Computed values

RuIr₂Cu₂Al₄ in C2, no. 5, Mn_Ru center, 1/4 substitution by GGA-PBEsol -> substitution energy -0.77 eV